First-principles data

## NbMoSeTe3 (P-6m2)
MS-PBEl results
remark: doubtful: it includes the strain energy of another functional's geometry
heat of formation: -0.4 eV/atom

## KTi2PbO6 (C2/c)
mBEEF results
remark: doubtful: it includes the strain energy of another functional's geometry
heat of formation: -2.6 eV/atom

## LiNaTa2O6 (Amm2)
WC results
remark: doubtful: it includes the strain energy of another functional's geometry
heat of formation: -2.7 eV/atom

## MgAl2SiO6 (R-3)
DFT-HSE06 results
remark: doubtful: it includes the strain energy of another functional's geometry
heat of formation: -2.9 eV/atom

## FrKLiAuTe2 (P3m1)
PET-MAD-S 1.6 (machine-learned potential) results
heat of formation: -1.0 eV/atom

## Fe4CoGe2 (R-3m)
DFT-r2SCAN results
remark: doubtful: it includes the strain energy of another functional's geometry
heat of formation: 0.0 eV/atom

## VMn8 (I4/mmm)
DFT-PBEsol results
heat of formation: 0.0 eV/atom

## InSbSe2 (C2/c)
WC results
remark: doubtful: it includes the strain energy of another functional's geometry
heat of formation: -0.2 eV/atom

## Zn3SSeTe (Imm2)
MACE-MPA-0 (machine-learned potential) results
heat of formation: -0.6 eV/atom

## La4InGa3O12 (P-1)
DFT-r2SCAN results
heat of formation: -3.0 eV/atom

## YSe (P63mc)
DFT (LDA) results
heat of formation: -1.3 eV/atom

## Mn5Co (P-62m)
r²SCAN-L results
remark: doubtful: it includes the strain energy of another functional's geometry
heat of formation: 0.1 eV/atom

## ScTaZr6 (P-6m2)
DFT-PBEsol results
heat of formation: 0.1 eV/atom

## YNi2Mg3 (P6/mmm)
DFT-r2SCAN results
heat of formation: -0.1 eV/atom

## Ca2Ag2Ni7Au (Pm)
MACE-MPA-0 (machine-learned potential) results
heat of formation: -0.1 eV/atom

## Hf2BiAs (R-3m)
AM05 results
heat of formation: -0.5 eV/atom